Simulation summary

| Crystal | Symmetry | System | Theory | Computed band gap [eV] |
|---|---|---|---|---|
| AlCu2Ir | I4/mmm | cell parameters taken from NiCu2Al | GGA-PBEsol | 0.00 |